L12 Fe3Pt (Pm-3m), (111) surface, 8.5 Å film by PBE (remark: doubtful: it includes the strain energy of another functional's geometry) -> surface formation energy 1.86 J m-2
lithium metahafnate (C2/m, no. 12), (100) surface plane, 4.7 Å film by LDA -> surface formation energy 0.75 J m-2